| formula | space group | case | functional | remark | result |
|---|---|---|---|---|---|
| In2AlSb3 | Pmmn | (100) facet, 10.0 Å thick | HISS | - | electronic DOS in a window of about ±0.2 eV centered on the Fermi energy 0.276 states/eV per atom |
| VW | Fd-3m | (001) surface, 12.2 Å film | PBEsol | - | electronic DOS in a window of about ±0.2 eV centered on the Fermi energy 1.008 states/eV per atom; spin polarization near the Fermi level 25.84 %; largest local magnetic moment (spin contribution) 1.538 Bohr magnetons |
| Ti2Co | I4/mmm | (101) surface, 11.3 Å film | HSE06 | - | electronic DOS in a window of about ±0.2 eV centered on the Fermi energy 0.497 states/eV per atom; spin polarization near the Fermi level 17.44 %; largest local magnetic moment (spin contribution) 1.579 Bohr magnetons |
| Pd2NiTe6 | P-31m | (10-10) surface, 11.9 Å film | r2SCAN | doubtful | electronic DOS in a window of about ±0.2 eV centered on the Fermi energy 0.483 states/eV per atom |
| Ti3CrN4 | R-3m | (11-20) facet, 4.5 Å thick | r2SCAN | - | electronic DOS in a window of about ±0.2 eV centered on the Fermi energy 0.316 states/eV per atom; spin polarization near the Fermi level -5.44 %; largest local magnetic moment (spin contribution) 3.310 Bohr magnetons |
| TiCoGe | Pnma | (100) facet, 12.3 Å thick | r2SCAN | - | electronic DOS in a window of about ±0.2 eV centered on the Fermi energy 0.511 states/eV per atom |
| Zr4InGeN2 | P-6m2 | - | PBEsol | - | electronic DOS in a window of about ±0.2 eV centered on the Fermi energy 0.424 states/eV per atom; G_H 81.67 GPa; Young's modulus (Voigt–Reuss–Hill average) 208.4 GPa; elastic tensor component C11 245.8 GPa; elastic tensor component C12 87.34 GPa; elastic tensor component C13 122.1 GPa |
| Ca2Ni2GaC | Immm | (100) facet, 8.0 Å thick | PBEsol | - | electronic DOS in a window of about ±0.2 eV centered on the Fermi energy 0.712 states/eV per atom |
| PdNiSn | - | slab cut parallel to the (010) plane, thickness: approx. 9 Å, indexing: ordered cell, substitution: Ag for outermost Pd | PBEsol | - | electronic DOS in a window of about ±0.2 eV centered on the Fermi energy 0.443 states/eV per atom |
| Mg8Ag2In | Imm2 | (010) surface, 21.3 Å film | HISS | - | electronic DOS in a window of about ±0.2 eV centered on the Fermi energy 0.306 states/eV per atom |
| HfTiSi | P4/nmm | - | HSE06 | - | electronic DOS in a window of about ±0.2 eV centered on the Fermi energy 0.642 states/eV per atom |
| Nb10Mo | C2/m | (001) surface, 6.2 Å film | r2SCAN | - | electronic DOS in a window of about ±0.2 eV centered on the Fermi energy 1.077 states/eV per atom |
| TiPd4 | I4/m | (110) surface, 13.1 Å film | HSE06 | - | electronic DOS in a window of about ±0.2 eV centered on the Fermi energy 0.621 states/eV per atom |
| Nb5SiAs2 | I4/mcm | (100) facet, 10.0 Å thick | TM | - | electronic DOS in a window of about ±0.2 eV centered on the Fermi energy 0.658 states/eV per atom |
| YbNi4As2 | P42/mnm | (001) facet, 9.2 Å thick | HSE06 | - | electronic DOS in a window of about ±0.2 eV centered on the Fermi energy 0.572 states/eV per atom |
| BaPdSn3 | I4mm | - | HSE06 | - | electronic DOS in a window of about ±0.2 eV centered on the Fermi energy 0.301 states/eV per atom |
| CaPd2NiGa4 | R-3m | (10-10) facet, 6.0 Å thick | PBEsol | - | electronic DOS in a window of about ±0.2 eV centered on the Fermi energy 0.522 states/eV per atom |
| Y3Ni2AuIn3 | P-62m | - | PBEsol | - | electronic DOS in a window of about ±0.2 eV centered on the Fermi energy 0.674 states/eV per atom |
| TiNbMo | P3m1 | - | r2SCAN+D3(BJ)-ATM+SOC | - | electronic DOS in a window of about ±0.2 eV centered on the Fermi energy 1.107 states/eV per atom; Fermi velocity averaged over the Fermi surface 3.385 10⁵ m/s |
| MgY2Se3 | I4/mmm | (001) facet, 8.6 Å thick | r2SCAN | - | electronic DOS in a window of about ±0.2 eV centered on the Fermi energy 0.545 states/eV per atom |
| V4NiGa | Cmmm | (010) facet, 6.2 Å thick | HSE06 | - | electronic DOS in a window of about ±0.2 eV centered on the Fermi energy 0.996 states/eV per atom |
| Ni2CuAl3 | P4/mmm | (110) facet, 8.2 Å thick | HSE03 | doubtful | electronic DOS in a window of about ±0.2 eV centered on the Fermi energy 0.306 states/eV per atom |
| BaPdInGa | R3m | - | optB88-vdW | - | electronic DOS in a window of about ±0.2 eV centered on the Fermi energy 0.731 states/eV per atom; Fermi velocity averaged over the Fermi surface 4.261 10⁵ m/s |
| TiNbCN | I41md | (110) facet, 4.6 Å thick | HSE06 | - | electronic DOS in a window of about ±0.2 eV centered on the Fermi energy 0.350 states/eV per atom |
| Sc5ZrSb6 | C2/m | (010) facet, 6.1 Å thick | HSE06 | - | electronic DOS in a window of about ±0.2 eV centered on the Fermi energy 0.501 states/eV per atom |
| BaCuMnSe3 | Cmcm | (110) facet, 7.6 Å thick | optB88-vdW | - | electronic DOS in a window of about ±0.2 eV centered on the Fermi energy 0.371 states/eV per atom; spin polarization near the Fermi level 93.95 %; largest local magnetic moment (spin contribution) 3.946 Bohr magnetons |
| Sc6Zr2Ag | - | slab cut parallel to the (10-10) plane, thickness: approx. 15 Å, indexing: ordered cell, substitution: Lu for outermost Sc | PBEsol | - | electronic DOS in a window of about ±0.2 eV centered on the Fermi energy 1.384 states/eV per atom |
| MgAgSn | F-43m | (110) facet, 4.6 Å thick | r2SCAN | doubtful | electronic DOS in a window of about ±0.2 eV centered on the Fermi energy 0.536 states/eV per atom |
| MgSc3Ir2 | P4/mmm | - | HSEsol+SOC | - | electronic DOS in a window of about ±0.2 eV centered on the Fermi energy 0.301 states/eV per atom |
| Nb6CN2 | P-31m | - | HSE06 | - | electronic DOS in a window of about ±0.2 eV centered on the Fermi energy 0.280 states/eV per atom |
| WIr5Al4 | P4/mmm | - | r2SCAN | - | electronic DOS in a window of about ±0.2 eV centered on the Fermi energy 0.210 states/eV per atom |
| RuFeIr3 | - | slab cut parallel to the (001) plane, thickness: approx. 10 Å, indexing: ordered cell, substitution: Pt for outermost Ir | r2SCAN | doubtful | electronic DOS in a window of about ±0.2 eV centered on the Fermi energy 1.063 states/eV per atom; spin polarization near the Fermi level 0.64 %; largest local magnetic moment (spin contribution) 3.038 Bohr magnetons |